DFT results

crystal, space group, system, theory, remark, surface energy [J/m2], measured
HfTaN2, P-6m2, "(11-20) surface, 9.0 Å film", PET-MAD-S 1.6 (machine-learned potential), -, 2.76, -
titanium aluminide, "C2/m, monoclinic", "(001) face, 4.3 Å thick layer", PBEsol, -, 2.23, -
platinum digermanide, "Pnnm, orthorhombic", "(001) face, 5.8 Å thick layer", PBE, doubtful: it includes the strain energy of another functional's geometry, 0.92, -
CaSrNa5P3, "I-4m2, tetragonal", "(100) face, 7.4 Å thick layer", rSCAN, doubtful: it includes the strain energy of another functional's geometry, 0.53, -
r-Al2Ti, -, "(001) face, 12.1 Å thick layer", r2SCAN, doubtful: it includes the strain energy of another functional's geometry, 1.73, -
fcc Ir, Fm-3m, "(001) surface, 7.7 Å film", PBE, -, 2.88, -
zinc blende magnesium telluride, -, "(110) face, 11.5 Å thick layer", PBE, -, 0.32, -
hcp copper, "P6_3/mmc, hexagonal", "(0001) face, 16.6 Å thick layer", PBE, doubtful: it includes the strain energy of another functional's geometry, 1.25, Cu (Fm-3m): mean surface energy = 1.67 J/m² (near melting point)
BaNCSCl, "P2_1/m, monoclinic", "(010) face, 4.6 Å thick layer", optB86b-vdW, doubtful: it includes the strain energy of another functional's geometry, 0.35, -
YSc2, "R-3m, rhombohedral", "(11-20) face, 8.4 Å thick layer", PET-OMAD-S (machine-learned potential), -, 1.15, -
Al6NbTa, "C2/m, monoclinic", "(010) face, 5.8 Å thick layer", PET-OMat-S (machine-learned potential), -, 1.94, -
HgZnTe2, R3m, "(11-20) surface, 8.9 Å film", RPBE, -, 0.15, -